Calculated properties

surface step NbI5* + H* → NbI4* + HI* on the Si-terminated NbSi2(10-12) surface carrying 9.8 preadsorbed H per nm², in-plane cell area 1.53 nm² by rev-vdW-DF2 (remark: this method missed its lab check on clean surfaces' barriers; the barrier may be too high, as the path starts above the reactants' lowest state; the surface itself rearranges; the layer rearranges into a higher form than its reference, and a lower one may exist) → energy of the transition state less that on the clean surface, both relative to the gas 1.79 eV
decomposition of HCHO* into CH2* and O* over Ir(111) with MeCp preadsorbed at 1.9 × 10¹⁴ cm⁻², in-plane cell area 1.61 nm² by r2SCAN+rVV10//rev-vdW-DF2 (remark: the same calculation in rev-vdW-DF2 missed its lab check on clean surfaces' barriers; the clean surface's cell may differ in width) → energy of the transition state less that on the clean surface, both relative to the gas 0.10 eV
reaction chd* → cyclo[CH2CHCHCHCHCH]* + H* on Ru(0001) precovered with 2.9 tmm per nm², 1.02 nm² cell, chd: 1,3-cyclohexadiene, tmm: trimethylenemethane by r2SCAN+rVV10//rev-vdW-DF2 (remark: the same calculation in rev-vdW-DF2 missed its lab check on clean surfaces' barriers; it binds differently on the clean surface) → energy of the transition state less that on the clean surface, both relative to the gas 2.85 eV
reaction MoCp(CO)2(NO)* → MoCp(CO)(NO)* + CO* on Mo(110) precovered with 9.1 CO per nm², in-plane cell area 1.75 nm² by r2SCAN+rVV10//rev-vdW-DF2 (remark: the same calculation in rev-vdW-DF2 missed its lab check on clean surfaces' barriers; the barrier may be too high, as the path starts above the reactants' lowest state) → energy of the transition state less that on the clean surface, both relative to the gas 2.05 eV
SiH3Cl* → SiH2Cl* + H* step on a RhSi(011) surface (MnP type, b < a < c) terminated by Si and precovered with 12.6 Si atoms per nm², in-plane cell area 1.58 nm² by r2SCAN+rVV10//rev-vdW-DF2 (remark: the same calculation in rev-vdW-DF2 missed its lab check on clean surfaces' barriers; the search may have missed a lower arrangement of the layer; it binds differently on the clean surface) → energy of the transition state less that on the clean surface, both relative to the gas 0.47 eV
the reaction AlI3* → AlI2* + I* on Al-terminated θ-CuAl2(001) precovered with 2.2 dmap per nm², 1.83 nm² cell, dmap: 1-dimethylamino-2-propoxide by RPBE//rev-vdW-DF2 (remark: the surface itself rearranges; the clean surface's cell may differ in width; the clean surface's value is doubtful) → energy of the transition state less that on the clean surface, both relative to the gas 0.96 eV
reaction IrCl(CO)3* → Ir(CO)3* + Cl* on Si-terminated IrSi(011) (axes b < a < c) precovered with 7.6 Cl per nm², in-plane cell area 1.57 nm² by RPBE//rev-vdW-DF2 (remark: the barrier may be far too high, as the path may not begin at the reactant's lowest pose; the layer rearranges into a higher form than its reference, and a lower one may exist; it binds differently on the clean surface) → energy of the transition state less that on the clean surface, both relative to the gas 4.06 eV
Si2H6* → SiH3SiH2* + H* on Co/Si-terminated CoSi(100) with 1.3 iPr-amd per nm², 1.56 nm² cell, iPr-amd: N,N'-diisopropylacetamidinate by RPBE//rev-vdW-DF2 (remark: the clean surface's cell may differ in width) → energy of the transition state less that on the clean surface, both relative to the gas 0.79 eV